* H₃PO₄-mediated Si–N bond breaking with H₃O⁺ participation in the Si(OH)₃-NHSi(OH)₃ cluster model of SiN_x in aqueous media, 3 further explicit waters, etchant at 1 mol/L, its parts already together, associative path: ωB97M-V/SMD//B3LYP-D4 (remark: this method missed its lab check; the change with temperature is unreliable; ωB97M-V's Si-N barriers are far below those from measured etch rates) Δ‡G at 80 °C (greatest increase from the reactants or any preceding local minimum) 65.7 kJ/mol, log₁₀(k_TST/s⁻¹) per bond (80 °C, [preassociated etchant] = 1 M) 3.1, Δ‡G at 160 °C (greatest increase from the reactants or any preceding local minimum) 85.9 kJ/mol, log₁₀(k_TST/s⁻¹) per bond (160 °C, [preassociated etchant] = 1 M) 2.6
* the aqueous cleavage of the Si-N bond of Si(NH2)2(OH)-NHSiH3 (a cluster model of silicon nitride) by water, 2 further explicit waters, in pure water, associative path: ωB97M-V/SMD//B3LYP-D4 (remark: this method missed its lab check; the change with temperature is unreliable; ωB97M-V's Si-N barriers are far below those from measured etch rates) Δ‡G at 80 °C (greatest increase from the reactants or any preceding local minimum) 74.7 kJ/mol, log10 of the pseudo-first-order Eyring rate constant per bond in s⁻¹ at 80 °C in pure water 1.8, Δ‡G at 160 °C (greatest increase from the reactants or any preceding local minimum) 89.6 kJ/mol, log10 of the pseudo-first-order Eyring rate constant per bond in s⁻¹ at 160 °C in pure water 2.1